Calculated properties

Q: What does DD-r2SCANH give for Ca6SiGeN6 in R3, No. 146?
A: The calculated energy band gap is 1.46 eV.

Q: What does r2SCAN+SOC give for the TaRh2 (1 0 1) surface in I41/amd, No. 141 (7.6 Å thick film)?
A: The calculated energy band gap is 0.00 eV.

Q: What does HSE06@PBE give for the LiBC (11-20) surface in P63/mmc, No. 194 (8.2 Å thick film)?
A: The calculated energy band gap is 1.77 eV.

Task: estimate the optB86b-vdW+SOC result for NiGaSi2O6 in R3, No. 146.
Answer: calculated energy band gap 0.00 eV

Q: What does HSE06 hybrid DFT give for the Nb4W3 (0 1 0) surface in Cm, No. 8 (4.8 Å thick film)?
A: The calculated energy band gap is 0.00 eV.

Q: What does HSE06 hybrid DFT give for a film with its surfaces parallel to the (110) planes of Ba3Ag5 (roughly 9 Å in thickness, outermost Ba sites occupied by Ca)?
A: The calculated energy band gap is 0.00 eV.

Q: What does r2SCAN meta-GGA give for Pd3Ge in Pnma, No. 62?
A: The calculated energy band gap is 0.00 eV.

Q: What does HSE06 hybrid DFT give for the delta-Pd2Al3 (10-10) surface in P-3m1, No. 164 (7.3 Å thick film)?
A: The calculated energy band gap is 0.00 eV.

Q: What does WC give for GaAlN2 in Pna21, No. 33?
A: The calculated energy band gap is 3.09 eV.

Task: estimate the HISS result for the Pb3Sn2S3Se2 (1 0 0) surface in I4mm, No. 107 (8.4 Å thick film).
Answer: calculated energy band gap 1.54 eV

Task: estimate the r2SCAN+SOC result for the V4Mo (0001) surface in R-3m, No. 166 (17.4 Å thick film).
Answer: calculated energy band gap 0.00 eV

Q: What does r2SCAN meta-GGA give for Ca3In2As4 in C2/m?
A: The calculated energy band gap is 0.70 eV.